Li$_3$SbTe$_4$ [Pm$\bar{3}$m] was studied in LAK, where its density of states within about 0.2 eV of the Fermi level equals 0.562 states/eV per atom. Within RPBE, ScVC$_2$ [R$\bar{3}$m] (+2.4% biaxial strain in the (10-10) plane, other dimensions held) is found to have a density of states within about 0.2 eV of the Fermi level of 0.228 states/eV per atom and a mean Fermi velocity of 4.141 10⁵ m/s.